Computed values

According to r2SCAN on HSE06 geometries, Li on Al's site in wurtzite AlN (space group P63mc) (charge 0, spin 1, about Cs symmetry, nucleus: Al with 4 N at 1.87 to 1.91 Å, 1.89 Å from the atom with the most spin, mean of 2 alike) has a ²⁷Al nuclear quadrupole coupling constant (NQCC) of 4.93 MHz and an integrated spin magnetization in the atom's Voronoi volume of -0.004 electrons.
According to DD-PBE0 on HSE06 geometries, the Y_Al-Y_Al complex in corundum (aluminium oxide) (charge +1, spin 1/2, about C1 symmetry, nucleus: Al with 6 O at 1.85 to 1.97 Å, 1.88 Å from the atom with the most spin) has a ²⁷Al nuclear quadrupole coupling constant (NQCC) of 1.64 MHz and an integrated spin magnetization in the atom's Voronoi volume of -0.006 electrons.